First-principles data

* InAsTe3(001) surface [P2_1/m]: the study of adsorption in HSE06 (starting from r²SCAN+rVV10's structures) (remark: at this coverage) Ead of H using HSE06 0.79 eV
* Ti3P-type La3Ge(120) surface: r2SCAN meta-GGA surface formation energy 0.8 J m-2
* In2TeS2 [I41md]: derived from HSE06, and from the study of self-trapping (r²SCAN+rVV10, with the carrier's self-interaction removed), with any spin-orbit correction theoretical separation of the self-trapped hole level from the CBM (any SOC correction included in the gap) 1.98 eV
* Ti5Si4(110) surface [P4_12_12]: BEEF-vdW, on RPBE's structures BEEF-vdW oxygen adsorption energy E_ads -2.83 eV
* Ta11PtSi24(21-1) surface [C2]: r2SCAN meta-GGA surface formation energy 1.9 J m-2
* CrTiSbO6 [P4_2nm]: HSE06 hybrid DFT theoretical E_gap 3.4 eV
* In3AlO6 [R-3]: DD-r²SCANH with spin-orbit coupling theoretical E_gap 4.5 eV
* HfPd6Pb(001) surface [P4/mmm]: RPBE ΔE_H (RPBE) -0.23 eV, ΔE_S (RPBE) -1.45 eV, ΔE_H* − ΔE_S* (RPBE) 1.22 eV
* LaCr2B6 [Immm]: r2SCAN meta-GGA atomic volume 10 Å^3/atom
* Zr2Co3Ga [P6_3/mmc], isolated Cu solute atom: r2SCAN meta-GGA enthalpy of solution of Cu 0.09 eV, enthalpy of solution of Cu at saturation 0.23 eV, V(cell with one Cu solute) − V(pristine cell) -3.0 Å3, excess of the dissolution enthalpy at saturation over its element-referenced value 0.14 eV
* ScNiSi [Pnma]: r²SCAN+rVV10 G-modulus 80 GPa, Young's modulus 203 GPa
* CuAu-ordered Ga2AsP: r2SCAN meta-GGA crystal density 4.75 g/cc, energy above the convex hull of competing phases 8 meV atom⁻¹, cohesive energy per atom 3.47 eV/atom